DFT results

Crystal	Case	Method	Remark	Result
*CH<sub>3</sub>OH → *CH<sub>2</sub>OH + *H on Ir(211) predosed with fluorine to 12.8 atoms nm⁻²	A = 1.09 nm²	harmonic transition-state theory on RPBE//rev-vdW-DF2	-	log10 of the rate constant of the forward reaction in s⁻¹ at 200 °C 4.2; log10 of the rate constant of the forward reaction in s⁻¹ at 300 °C 5.6; log10 of the rate constant of the forward reaction in s⁻¹ at 400 °C 6.6; base-10 logarithm of the per-site reverse rate constant in s⁻¹ at 300 °C and unit coverages 10.3
dissociation of adsorbed CH<sub>3</sub>OH into adsorbed CH<sub>2</sub>OH and H on Ru(10-15) at an EtCp precoverage of 1.8 nm⁻²	A = 1.69 nm²	harmonic transition-state theory on optB88-vdW//rev-vdW-DF2	the same calculation in rev-vdW-DF2 missed its lab check on clean surfaces' barriers	log10 of the rate constant of the forward reaction in s⁻¹ at 200 °C 7.4; log10 of the rate constant of the forward reaction in s⁻¹ at 300 °C 8.4; log10 of the rate constant of the forward reaction in s⁻¹ at 400 °C 9.0; base-10 logarithm of the per-site reverse rate constant in s⁻¹ at 300 °C and unit coverages 4.6
the reaction WCl6* → WCl5* + Cl* on Si-terminated tetragonal WSi2(112) precovered with 7.2 H per nm²	1.24 nm² cell	harmonic transition-state theory on RPBE//rev-vdW-DF2	the layer rearranges into a higher form than its reference, and a lower one may exist; a ligand has nearly left the adsorbed molecule; no saddle, and the path may rise further; may be too fast, as any rise to the separated fragments isn't counted	log10 of the rate constant of the forward reaction in s⁻¹ at 200 °C 13.0; log10 of the rate constant of the forward reaction in s⁻¹ at 300 °C 13.1; log10 of the rate constant of the forward reaction in s⁻¹ at 400 °C 13.1
reaction Al(N(CH3)2)* + H* → Al* + HN(CH3)2* on Al/Cu-terminated η2-CuAl(001) (axes b < c < a)	-	harmonic transition-state theory on optB88-vdW//rev-vdW-DF2	the same calculation in rev-vdW-DF2 missed its lab check on barriers; the saddle is only one stage's, and another may be higher; a lower path, on which other bonds change too, may exist; DFT didn't follow the whole path	log10(k<sub>f</sub>/s⁻¹) at 200 °C, per site at unit coverages -3.7; log10(k<sub>f</sub>/s⁻¹) at 300 °C, per site at unit coverages -0.6; log10(k<sub>f</sub>/s⁻¹) at 400 °C, per site at unit coverages 1.6; base-10 logarithm of the per-site reverse rate constant in s⁻¹ at 300 °C and unit coverages 2.9
the reaction Al(N(CH3)2)(Me-amd)* → Al(Me-amd)* + N(CH3)2* on Al/Ru-terminated RuAl(110)	Me-amd: N,N'-dimethylacetamidinate	harmonic transition-state theory on optB88-vdW//rev-vdW-DF2	the same calculation in rev-vdW-DF2 missed its lab check on barriers	log10 of the rate constant of the forward reaction in s⁻¹ at 200 °C 4.8; log10 of the rate constant of the forward reaction in s⁻¹ at 300 °C 6.2; log10 of the rate constant of the forward reaction in s⁻¹ at 400 °C 7.3; base-10 logarithm of the per-site reverse rate constant in s⁻¹ at 300 °C and unit coverages 9.8
the reaction H2* → 2 H* on Si-terminated IrSi(011) (axes b < a < c) precovered with 15.3 Si per nm²	1.57 nm² cell	harmonic transition-state theory on RPBE//rev-vdW-DF2	a stray imaginary mode, so a lower structure may lie near; the layer is metastable	log10 of the rate constant of the forward reaction in s⁻¹ at 200 °C 3.0; log10 of the rate constant of the forward reaction in s⁻¹ at 300 °C 4.1; log10 of the rate constant of the forward reaction in s⁻¹ at 400 °C 4.8
cyclo[CH(SiCl<sub>2</sub>)CHCHCHCH]* decomposition to (Cp)* and SiCl<sub>2</sub>* over Si-terminated HfSi(210) (indexed with b < c < a)	-	harmonic transition-state theory on r2SCAN+rVV10//rev-vdW-DF2	the same calculation in rev-vdW-DF2 missed its lab check on barriers	log10 of the rate constant of the forward reaction in s⁻¹ at 200 °C 7.1; log10 of the rate constant of the forward reaction in s⁻¹ at 300 °C 8.1; log10 of the rate constant of the forward reaction in s⁻¹ at 400 °C 8.9; base-10 logarithm of the per-site reverse rate constant in s⁻¹ at 300 °C and unit coverages 5.4
reaction Pt(CH3)2(CO)2* → Pt(CH2)(CH3)(CO)2* + H* on Si-terminated PtSi(011) (axes b < a < c) precovered with 2.5 H per nm²	A = 1.58 nm²	harmonic transition-state theory on RPBE//rev-vdW-DF2	it may split as it lands; may be too fast, as any rise to the separated fragments isn't counted	log10 of the rate constant of the forward reaction in s⁻¹ at 200 °C -1.9; log10 of the rate constant of the forward reaction in s⁻¹ at 300 °C 0.6; log10 of the rate constant of the forward reaction in s⁻¹ at 400 °C 2.4
reaction Al(EtCp)(CH3)* → Al(CH3)* + (EtCp)* on Al/Co-terminated CoAl(110)	-	harmonic transition-state theory on RPBE//rev-vdW-DF2	an adsorbate's ring lies on the surface, and has nearly left its metal	log10 of the rate constant of the forward reaction in s⁻¹ at 200 °C 9.1; log10 of the rate constant of the forward reaction in s⁻¹ at 300 °C 9.8; log10 of the rate constant of the forward reaction in s⁻¹ at 400 °C 10.3
the reaction MoF6* → MoF5* + F* on Mo(321) precovered with 16.2 B per nm²	1.11 nm² cell	harmonic transition-state theory on r2SCAN+rVV10//rev-vdW-DF2	the same calculation in rev-vdW-DF2 missed its lab check on clean surfaces' barriers; the surface itself rearranges; the search may have missed a lower arrangement of the layer; DFT didn't follow the whole path; may be too fast, as any rise to the separated fragments isn't counted	log10 of the rate constant of the forward reaction in s⁻¹ at 200 °C 0.3; log10 of the rate constant of the forward reaction in s⁻¹ at 300 °C 2.3; log10 of the rate constant of the forward reaction in s⁻¹ at 400 °C 3.7; reactive sticking coefficient at 300 °C (log10) 0.0
surface reaction CHCHCHCHCC_ads → CCHCHCHCC_ads + H_ads on single-crystal Rh(100)	-	harmonic transition-state theory on r2SCAN+rVV10//rev-vdW-DF2	the same calculation in rev-vdW-DF2 missed its lab check on barriers	log10 of the rate constant of the forward reaction in s⁻¹ at 200 °C 8.5; log10 of the rate constant of the forward reaction in s⁻¹ at 300 °C 9.4; log10 of the rate constant of the forward reaction in s⁻¹ at 400 °C 10.0; base-10 logarithm of the per-site reverse rate constant in s⁻¹ at 300 °C and unit coverages 6.3
reaction MoHCp2* → MoH(Cp)* + (Cp)* on Si-terminated Mo5Si3(110)	-	harmonic transition-state theory on optB88-vdW//rev-vdW-DF2	the same calculation in rev-vdW-DF2 missed its lab check on barriers; the barrier may be far too high, as the path may not begin at the reactant's lowest pose	log10 of the rate constant of the forward reaction in s⁻¹ at 200 °C 8.2; log10 of the rate constant of the forward reaction in s⁻¹ at 300 °C 9.0; log10 of the rate constant of the forward reaction in s⁻¹ at 400 °C 9.6; base-10 logarithm of the per-site reverse rate constant in s⁻¹ at 300 °C and unit coverages 0.1